DFT results

[PET-OMat-S (machine-learned potential)] tantalum gallium carbide Ta5Ga2C3 (space group No. 166) (remark: without LO-TO splitting): maximum zone-center phonon frequency (no LO-TO splitting) = 664 cm^-1
[r²SCAN+rVV10] palladium diselenide (space group No. 14), (010) plane strained biaxially by -3%: strain energy = 15.69 meV atom⁻¹, avg. in-plane stress (+ = tension) = -3.948 GPa
[PET-OMAD-S (machine-learned potential)] Zn2Mg2STe3 (space group No. 160): elastic stiffness c44 = 13.90 GPa, Poisson's ratio (Voigt–Reuss–Hill average) = 0.333, longitudinal wave speed cL in a polycrystal = 3.846 km/s, transverse wave speed cT in a polycrystalline solid = 1.926 km/s, θD from elastic constants = 211.7 K
[rVV10] MoRuS4Cl (space group No. 129): atomic volume = 23.8 Å^3/atom